Calculated properties

Compound & Space group & System & Functional & Electron affinity χ [eV] & lab value \\
\hline
rock salt ZnO(110) slab & Fm$\bar{3}$m, cubic & slab thickness = 9.1 Å & DFT-HSE06 & 4.6 & ZnO (P63mc): electron affinity 4.17 eV (conduction band minimum relative to vacuum) \\
Li2TaNbO6 & R-3 & (11-20) surface, 10.4 Å film & DFT-PBE & 3.6 & - \\
rucklidgeite (Bi$_2$PbTe$_4$) & - & nanosheet, layer count 2 & BLYP & 4.1 & - \\
Pb2SSe & P3m1 & (11-20) surface, 6.3 Å film & DFT-HSE06 & 3.9 & - \\
Mg2CdO3 & I4/mmm & (110) surface, 6.7 Å film & DFT-PBE & 3.1 & - \\
SnS(010) slab & Pnma, orthorhombic & slab thickness = 4.0 Å & DFT-PBE & 3.9 & SnS (Pnma): electron affinity 3.65 eV (single crystal, 300 K, XPS and IPES) \\
GeSi$_2$(100) slab & C2/m, monoclinic & H-terminated 5.9 Å slab & DFT-PBE & 3.4 & - \\
LaZnSbO & - & (100) film, about 8 Å thick (on the ordered crystal's own axes), with Bi for the outermost Sb & DFT-HSE06 & 2.2 & - \\